Simulation summary

formula & case & functional & remark & result \\
\hline
F⁻ attack with NH$_4$⁺ on the Ge-Ge bond of GeH(GeH$_3$)$_2$-GeH$_3$ in aqueous solution (germanium cluster model) & 3 further explicit waters, etchant at 1 mol/L, its parts already together, direct path with no adduct & PBE0-D3(BJ)/SMD//B3LYP-D4 & this method missed its lab check; ωB97M-V's barriers for Ge and SiGe are far above those from measured etch rates & Gibbs energy barrier at 25 °C (largest rise from the reactants or any minimum reached first) 163.3 kJ/mol; log10 of the Eyring rate per bond in s⁻¹ (25 °C, 1 mol/L of preassociated etchant) -15.8 \\
aqueous oxidation of the Si-P bond of SiH2(OH)-PH2 (a cluster model of phosphorus-doped silicon) by H2O2 with HF & 3 further explicit waters, etchant at 1 mol/L, its parts already together, a second alternative to the lowest path found, multistep oxidation & LC-ωPBE-D3(BJ)/SMD//B3LYP-D4 & this method missed its lab check & Gibbs energy barrier at 25 °C (largest rise from the reactants or any minimum reached first) 126.1 kJ/mol \\
the aqueous cleavage of the Si-Si bond of SiF3-Si(SiH3)2GeH3 (a cluster model of SiGe) by water & 3 further explicit waters, in pure water, an alternative to the lowest path found, associative path & LC-ωPBE-D3(BJ)/SMD//B3LYP-D4 & this method missed its lab check & Gibbs energy barrier at 25 °C (largest rise from the reactants or any minimum reached first) 88.7 kJ/mol \\
hydrolysis of the Si–N bond in the silicon nitride cluster model SiF$_3$-N(SiH$_3$)$_2$ by water in aqueous solution & 2 further explicit waters, in pure water, an alternative to the lowest path found, associative path & PBE0-D3(BJ)/SMD//B3LYP-D4 & this method missed its lab check; ωB97M-V's Si-N barriers are far below those from measured etch rates & Gibbs energy barrier at 25 °C (largest rise from the reactants or any minimum reached first) 47.1 kJ/mol \\
the aqueous oxidation of the Si-Si bond of SiH2(OH)-SiF3 (a cluster model of silicon) by HO2⁻ & 3 further explicit waters, etchant at 1 mol/L, multistep oxidation & PBE0-D3(BJ)/SMD//B3LYP-D4 & this method missed its lab check; counts from a minimum that may not be reached & Gibbs energy barrier at 25 °C (largest rise from the reactants or any minimum reached first, even off the path) 52.0 kJ/mol; log10 of the Eyring rate per bond in s⁻¹ (25 °C, 1 mol/L of etchant) 3.7 \\
breaking of the Ge-Si bond in a cluster model of SiGe, Ge(OH)F$_2$-SiH$_3$, on reaction with HF in the aqueous phase & 3 further explicit waters, etchant at 1 mol/L, associative path & PBE0-D3(BJ)/SMD//B3LYP-D4 & this method missed its lab check; ωB97M-V's barriers for Ge and SiGe are far above those from measured etch rates & Gibbs energy barrier at 25 °C (largest rise from the reactants or any minimum reached first) 188.4 kJ/mol; log10 of the Eyring rate per bond in s⁻¹ (25 °C, 1 mol/L of etchant) -20.2 \\
Si–Ge bond cleavage in Si(GeH$_3$)(OH)$_2$-GeH$_3$ (a cluster model of SiGe) by HF$_2$⁻ in aqueous solution & 4 further explicit waters, etchant at 1 mol/L, associative path & PBE0-D3(BJ)/SMD//B3LYP-D4 & this method missed its lab check; ωB97M-V's barriers for Ge and SiGe are far above those from measured etch rates & Gibbs energy barrier at 25 °C (largest rise from the reactants or any minimum reached first) 46.8 kJ/mol; log10 of the Eyring rate per bond in s⁻¹ (25 °C, 1 mol/L of etchant) 4.6 \\
the aqueous cleavage of the B-O bond of BF2-OSi(OH)3 (a cluster model of borosilicate glass) by two HF & 3 further explicit waters, etchant at 1 mol/L, its parts already together, an alternative to the lowest path found, associative path & LC-ωPBE-D3(BJ)/SMD//B3LYP-D4 & this method missed its lab check; rough, as a constrained structure stands in for a saddle & Gibbs energy barrier at 25 °C (largest rise from the reactants or any minimum reached first) 87.3 kJ/mol \\
reaction of H$_3$O⁺(aq) with the SiO$_2$ model cluster Si(OSiH$_3$)(OH)$_2$-OSiH$_3$ that hydrolyzes the Si–O bond & 4 further explicit waters, etchant at 1 mol/L, associative path & r2SCAN-D4/SMD//B3LYP-D4 & this method missed its lab check; probably too high, as the hydronium must stay beside the bond & Gibbs energy barrier at 25 °C (largest rise from the reactants or any minimum reached first) 79.0 kJ/mol; log10 of the Eyring rate per bond in s⁻¹ (25 °C, 1 mol/L of etchant) -1.0 \\
the aqueous oxidation of the Ge-H bond of Ge(SiH3)3-H (a cluster model of SiGe) by ClO⁻ & 3 further explicit waters, etchant at 1 mol/L, one-step oxidation & PBE0-D3(BJ)/SMD//B3LYP-D4 & this method missed its lab check; B3LYP-D4 and ωB97M-V disagree, so the saddle may be misplaced; only the oxidant's O transfer was searched, and its Cl transfer may be much faster; ωB97M-V's barriers for Ge and SiGe are far above those from measured etch rates & Gibbs energy barrier at 25 °C (largest rise from the reactants or any minimum reached first) 87.7 kJ/mol; log10 of the Eyring rate per bond in s⁻¹ (25 °C, 1 mol/L of etchant) -2.6 \\
aqueous cleavage of the Zr-O bond of Zr(OH)$_3$-OZr(OH)$_3$ (a cluster model of ZrO$_2$) by oxalic acid & 3 further explicit waters, etchant at 1 mol/L, a path on which the metal first binds the new group & ωB97M-V/C-PCM//B3LYP-D4 & this method missed its lab check; the metal has fewer neighbors than in many solids, so may react far more easily than its film; the metal may hold too few waters; ωB97M-V's barriers on metals are below measured ones; forms with a further bridge, which can be much lower, were left out & Gibbs energy barrier at 25 °C (largest rise from the reactants or any minimum reached first, even off the path) 60.1 kJ/mol; log10 of the Eyring rate per bond in s⁻¹ (25 °C, 1 mol/L of etchant) 2.3 \\
wet-etch reaction in which aqueous F⁻ breaks the Si-Si bond of silicon modeled as a SiF$_3$-SiH(SiH$_3$)$_2$ cluster & 3 further explicit waters, etchant at 1 mol/L, associative path & ωB97M-V/C-PCM//B3LYP-D4 & this method missed its lab check & Gibbs energy barrier at 25 °C (largest rise from the reactants or any minimum reached first) 49.8 kJ/mol; log10 of the Eyring rate per bond in s⁻¹ (25 °C, 1 mol/L of etchant) 4.1 \\